First-principles data

Calculations on Cd substituting for Ca in CaFePN (space group P4/nmm) (1 in 8) with HSE06 yield a density of electronic states g(E) within roughly 0.4 eV on either side of the Fermi level of 0.214 states/eV per atom.
Calculations on the ZrV2Ga4(101) surface (space group I4/mmm) (8.0 Å film) with r2SCAN yield a density of electronic states g(E) within roughly 0.2 eV on either side of the Fermi level of 0.741 states/eV per atom.
Calculations on ordered Ba0.5Sr0.5AgSbSe3 (space group Pm) with MS1 (remark: doubtful) yield a harmonic average of the effective mass of holes over crystal directions of 0.934 m_0.
With r²SCAN+SOC, we obtain for Ca2LaCu (space group P4mm) (remark: doubtful: it includes the strain energy of another functional's geometry) a ΔHf of -0.02 eV per atom.